Task: estimate the HSE06 on r²SCAN geometries result for an O atom (bonded to 3 Ga at 1.84 to 2.01 Å) (the higher in coupling of 2 such) in non-crystalline Ga-Zn oxide of metal composition Ga:Zn = 5:1 (quenched, defect-free, sample ID 8) (remark: such values missed their lab check; a learned potential made the glass).
Answer: ¹⁷O quadrupolar coupling constant C_Q 4.91 MHz

Q: What does r2SCAN give for an O atom (bonded to 4 Zn; 3.99 Å from the defect) at an O vacancy (charge +2; the missing O was bonded to 4 Zn; nearest metals Zn at 2.3 Å, Zn at 2.4 Å, Zn at 2.6 Å, Zn at 3.3 Å and Zn at 3.4 Å) in non-crystalline Ga-Zn oxide of metal composition Ga:Zn = 1:5 (remark: such values missed their lab check; a learned potential made the glass)?
A: The ¹⁷O quadrupolar coupling constant C_Q is 0.81 MHz and the quadrupole asymmetry parameter η is 0.82.

Task: estimate the r2SCAN result for an O atom (bonded to 2 In and 2 Ga at 1.95 to 2.39 Å) in amorphous In-Ga oxide (In:Ga = 1:2) (defect-free, quenched sample 3) (remark: such values missed their lab check; a learned potential made the glass).
Answer: ¹⁷O quadrupolar coupling constant C_Q -2.48 MHz and quadrupole asymmetry parameter η 0.65

Task: estimate the HSE06 on r²SCAN geometries result for an O atom (bonded to 1 In and 2 Zn; 3.94 Å from the defect) at an O vacancy (charge 0; the missing O was bonded to 2 In and 2 Zn; nearest metals Zn at 1.7 Å, In at 2.1 Å, In at 2.1 Å, Zn at 2.7 Å and Zn at 3.3 Å) in non-crystalline In-Zn oxide of metal composition In:Zn = 1:2 (remark: such values missed their lab check; a learned potential made the glass; it may ionize in a larger cell).
Answer: ¹⁷O quadrupolar coupling constant C_Q 4.80 MHz

Task: estimate the r2SCAN result for an O atom (bonded to 3 In and 1 Zn; 2.87 Å from the defect) at an O vacancy with one H 4.1 Å away (charge -1; as H on metal; the missing O was bonded to 2 In and 2 Zn; the metals nearest to the vacant site are Zn at 1.6 Å, In at 1.8 Å, In at 2.5 Å, In at 3.1 Å and Zn at 3.3 Å) in non-crystalline In-Zn oxide of metal composition In:Zn = 1:1 (remark: such values missed their lab check; a learned potential made the glass; metals trap two of the electrons, and in HSE06 such forms are almost never as stable as charge +1).
Answer: ¹⁷O quadrupolar coupling constant C_Q -1.80 MHz and quadrupole asymmetry parameter η 0.45

Q: What does HSE06 on r²SCAN geometries give for an O atom (bonded to 1 In, 1 Ga and 1 Zn; to 1 In, 1 Ga and 2 Zn without the defect; 3.34 Å from the defect) at an O vacancy with one H 2.2 Å away (charge -1; as H on metal; the missing O was bonded to 1 In, 1 Ga and 2 Zn; the metals nearest to the vacant site are Ga at 1.7 Å, Zn at 1.8 Å, Zn at 2.3 Å, In at 2.4 Å and Zn at 2.9 Å) in InGaZnO4 (amorphous, quench rate = 3 K/ps) (remark: such values missed their lab check; a learned potential made the glass; metals trap two of the electrons, and in HSE06 such forms are almost never as stable as charge +1)?
A: The ¹⁷O quadrupolar coupling constant C_Q is 4.67 MHz.

Q: What does HSE06 on r²SCAN geometries give for an O atom (bonded to 4 In; 3.88 Å from the defect) at an O vacancy (charge 0; the missing O was bonded to 2 In and 1 Ga; nearest metals In at 1.6 Å, Ga at 1.7 Å, In at 2.6 Å, In at 3.3 Å and In at 3.6 Å) in amorphous In-Ga oxide (In:Ga = 2:1) (remark: such values missed their lab check; a learned potential made the glass)?
A: The ¹⁷O quadrupolar coupling constant C_Q is 3.67 MHz.

Task: estimate the r2SCAN result for an O atom (bonded to 2 In and 2 Zn; 3.55 Å from the defect) at an O vacancy with one H 2.1 Å away (charge -1; as H on metal; the missing O was bonded to 3 In and 1 Zn; the metals nearest to the vacant site are Zn at 1.7 Å, In at 1.7 Å, In at 2.1 Å, In at 2.6 Å and Zn at 3.6 Å) in amorphous phase of In-Ga-Zn-O with 2:1:2 cation stoichiometry (remark: such values missed their lab check; a learned potential made the glass; it may ionize in a larger cell; metals trap two of the electrons, and in HSE06 such forms are almost never as stable as charge +1).
Answer: ¹⁷O quadrupolar coupling constant C_Q 1.45 MHz and quadrupole asymmetry parameter η 0.58

Q: What does LAK on r²SCAN geometries give for an O atom (bonded to 3 In; 3.11 Å from the defect) at an O vacancy holding two H (charge 0; as two H on metals; the missing O was bonded to 2 In and 1 Zn; nearest metals Zn at 1.9 Å, In at 2.2 Å, In at 2.4 Å, Zn at 3.2 Å and In at 3.4 Å) in amorphous In-Zn oxide (In:Zn = 5:1) (remark: such values missed their lab check; a learned potential made the glass; the structure isn't a minimum in HSE06)?
A: The ¹⁷O quadrupolar coupling constant C_Q is 3.76 MHz.

Task: estimate the HSE06 on r²SCAN geometries result for an O atom (bonded to 1 In, 1 Ga and 1 Zn; 3.02 Å from the defect) at an O vacancy (charge 0; the missing O was bonded to 2 In and 2 Zn; nearest metals In at 1.3 Å, Zn at 2.1 Å, In at 2.4 Å, Zn at 3.1 Å and Zn at 3.1 Å) in amorphous phase of In-Ga-Zn-O with 2:1:3 cation stoichiometry (remark: such values missed their lab check; a learned potential made the glass).
Answer: ¹⁷O quadrupolar coupling constant C_Q 5.31 MHz

Q: What does r2SCAN give for an O atom (bonded to 1 In and 3 Zn at 1.93 to 2.15 Å) in amorphous phase of In-Ga-Zn-O with 5:1:6 cation stoichiometry (quenched, defect-free, sample ID 6) (remark: such values missed their lab check; a learned potential made the glass)?
A: The ¹⁷O quadrupolar coupling constant C_Q is -1.72 MHz and the quadrupole asymmetry parameter η is 0.85.

Q: What does LAK on r²SCAN geometries give for an O atom (bonded to 2 In, 1 Ga and 1 Zn; to 1 In, 1 Ga and 1 Zn without the defect; 3.53 Å from the defect) at an O vacancy (charge 0; the missing O was bonded to 1 In, 1 Ga and 1 Zn; nearest metals Zn at 1.6 Å, Ga at 1.6 Å, In at 2.2 Å, Ga at 3.2 Å and Ga at 3.7 Å) in amorphous phase of In-Ga-Zn-O with 3:2:1 cation stoichiometry (remark: such values missed their lab check; a learned potential made the glass)?
A: The ¹⁷O quadrupolar coupling constant C_Q is -3.12 MHz.

Task: estimate the LAK on r²SCAN geometries result for an O atom (bonded to 2 Ga and 2 Zn; 2.83 Å from the defect) at interstitial H (charge +1; as a hydroxyl; nearest metals Ga at 2.2 Å, Ga at 2.4 Å, Zn at 2.5 Å, Zn at 2.7 Å and Zn at 2.9 Å) in amorphous Ga-Zn oxide (Ga:Zn = 1:2) (remark: such values missed their lab check; a learned potential made the glass).
Answer: ¹⁷O quadrupolar coupling constant C_Q 2.08 MHz

Q: What does r2SCAN give for an O atom (bonded to 2 Ga and 1 Zn; 2.83 Å from the defect) at an O vacancy with one H 3.9 Å away (charge -1; as H on metal; the missing O was bonded to 1 In and 2 Ga; the metals nearest to the vacant site are In at 1.4 Å, Ga at 1.7 Å, Zn at 2.2 Å, Ga at 2.8 Å and Zn at 3.6 Å) in amorphous phase of In-Ga-Zn-O with 1:2:1 cation stoichiometry (remark: such values missed their lab check; a learned potential made the glass; metals trap two of the electrons, and in HSE06 such forms are almost never as stable as charge +1)?
A: The ¹⁷O quadrupolar coupling constant C_Q is 4.10 MHz and the quadrupole asymmetry parameter η is 0.57.

Task: estimate the HSE06 on r²SCAN geometries result for an O atom (bonded to 1 In and 2 Ga; to 3 Ga without the defect; 3.50 Å from the defect) at interstitial H (charge +1; as a hydroxyl; nearest metals Ga at 2.4 Å, Ga at 2.6 Å, In at 2.6 Å, Zn at 2.8 Å and In at 3.3 Å) in amorphous phase of In-Ga-Zn-O with 1:4:1 cation stoichiometry (remark: such values missed their lab check; a learned potential made the glass; includes a lasting rearrangement of the glass).
Answer: ¹⁷O quadrupolar coupling constant C_Q 5.65 MHz

Q: What does HSE06 on r²SCAN geometries give for an O atom (bonded to 3 In; 2.71 Å from the defect) at an O vacancy (charge 0; the missing O was bonded to 4 In; nearest metals In at 1.7 Å, In at 2.2 Å, In at 2.4 Å, In at 2.8 Å and In at 3.3 Å) in non-crystalline In-Ga oxide of metal composition In:Ga = 3:1 (remark: such values missed their lab check; a learned potential made the glass; it may ionize in a larger cell)?
A: The ¹⁷O quadrupolar coupling constant C_Q is 5.15 MHz.